Calculated properties

PBEsol on HSE06 geometries run on monoclinic HfO2 (P21/c), pair made of fluorine replacing oxygen and the fluorine interstitial (F_O–F_i), charge +1, spin 1/2, on the O site with 3 Hf at a mean 2.08 Å, about C1 symmetry, nucleus: F with 1 O at 2.13 Å, 3 Hf at 2.22 to 2.47 Å and 1 F at 2.29 Å, part of the defect, 2.13 Å from the atom with the most spin (remark: a lower, rearranged state exists) finished: net spin within the atom's Voronoi cell = 0.090 electrons
DD-PBE0 on HSE06 geometries run on alpha-quartz SiO2, pair made of tin replacing silicon and the fluorine interstitial (Sn_Si–F_i), charge 0, spin 1/2, about C1 symmetry, nucleus: Si with 4 O at 1.60 to 1.62 Å, 3.98 Å from the atom with the most spin (remark: HSE06, which gave the structure, may spread the hole too far) finished: net spin within the atom's Voronoi cell = 0.000 electrons